PBEsol gives the point defect Nbᵢ⁰ in lanthanum orthoniobate (LaNbO₄) in I4₁/a, #88 (24-atom host supercell) a total spin magnetic moment of the cell of 1 μ_B and a maximum site-projected spin moment of 0.358 μ_B.
PBE predicts that Cd substituting for Ag in YAgO2 in P63/mmc (under +1.2% of biaxial strain in the (0001) plane (on the ordered crystal's own axes), 1 in 8) has a total spin magnetic moment of the cell of 0.939 μ_B and a maximum site-projected spin moment of 0.160 μ_B.